{"formula": "alpha-Ge₃N₄", "case": "[0001] axis strained by +3.6%, remaining dimensions unchanged", "xc": "DFT-LDA", "hole effective mass m_h* harmonically averaged over directions [m0]": 1.522}
{"formula": "trigonal PbSiN₂", "sg": "P3m1, trigonal", "case": "biaxial ε_∥ = -1%, (0001) plane", "xc": "PBE+D3(BJ)", "hole effective mass m_h* harmonically averaged over directions [m0]": 0.415, "energy relative to the unstrained structure [meV per atom]": 3.440, "mean in-plane stress (negative in compression) [GPa]": -3.619}
{"formula": "monoclinic Al₄SbPAs₂", "sg": "Pm, monoclinic", "xc": "GGA-PBEsol", "hole effective mass m_h* harmonically averaged over directions [m0]": 0.239, "polycrystalline shear modulus in the Voigt-Reuss-Hill approximation [GPa]": 37.21, "aggregate Young's modulus Y (VRH) [GPa]": 94.64, "Poisson's ratio ν_H in the Hill approximation": 0.272, "Vickers hardness predicted by an empirical model [GPa]": 5.618}
{"formula": "cubic Mg₂PbZrO₆", "sg": "Fm-3m, cubic", "xc": "GGA-PBE", "remark": "doubtful", "hole effective mass m_h* harmonically averaged over directions [m0]": 1.698}
{"formula": "monoclinic LaScCu₂O₄", "sg": "C2/m, monoclinic", "case": "lattice fixed to that of LaYCu₂O₄", "xc": "GGA-PBE", "hole effective mass m_h* harmonically averaged over directions [m0]": 2.794}
{"formula": "monoclinic AgCu₂Al₃O₆", "sg": "C2/m, monoclinic", "case": "biaxial ε_∥ = -0.5%, (001) plane", "xc": "GGA-PBEsol", "hole effective mass m_h* harmonically averaged over directions [m0]": 1.397, "energy relative to the unstrained structure [meV per atom]": 0.415, "mean in-plane stress (negative in compression) [GPa]": -1.105}
{"formula": "rhombohedral ZnCdSn₂O₆", "sg": "R3, rhombohedral", "xc": "GGA-PBEsol", "hole effective mass m_h* harmonically averaged over directions [m0]": 2.643}
{"formula": "chalcopyrite MgSiP2", "sg": "I-42d", "xc": "GGA-PBE", "hole effective mass m_h* harmonically averaged over directions [m0]": 0.344}
{"formula": "xanthoconite (Ag₃AsS₃)", "case": "ε_[001] = -1%, uniaxial", "xc": "PBE+D3", "remark": "doubtful", "hole effective mass m_h* harmonically averaged over directions [m0]": 1.329}
{"formula": "monoclinic WMo₃O₁₂", "sg": "Pm, monoclinic", "xc": "vdW-DF-cx", "hole effective mass m_h* harmonically averaged over directions [m0]": 1.716}
{"formula": "rhombohedral In₂Al₃N₅", "sg": "R-3m, rhombohedral", "case": "biaxial ε_∥ = -1.2%, (0001) plane", "xc": "GGA-PBE", "hole effective mass m_h* harmonically averaged over directions [m0]": 0.705, "energy relative to the unstrained structure [meV per atom]": 5.059, "mean in-plane stress (negative in compression) [GPa]": -6.505}
{"formula": "monoclinic NaLiAl₂O₄", "sg": "Pc, monoclinic", "xc": "TPSS", "hole effective mass m_h* harmonically averaged over directions [m0]": 2.977}
{"formula": "monoclinic Al₈P₇As", "sg": "Cm, monoclinic", "xc": "GGA-PBEsol", "remark": "doubtful", "hole effective mass m_h* harmonically averaged over directions [m0]": 0.310}
{"formula": "monoclinic YScIn₂N₄", "sg": "P2/m, monoclinic", "xc": "r²SCAN", "remark": "doubtful", "hole effective mass m_h* harmonically averaged over directions [m0]": 0.433}
{"formula": "monoclinic Zn₂AsBr", "sg": "P2, monoclinic", "case": "biaxial ε_∥ = +1.6%, (001) plane", "xc": "GLLB-SC", "hole effective mass m_h* harmonically averaged over directions [m0]": 0.240}
{"formula": "Ga3AlN4", "sg": "Pm", "case": "-2.25% biaxial strain in the (001) plane", "xc": "GLLB-SC", "hole effective mass m_h* harmonically averaged over directions [m0]": 0.542}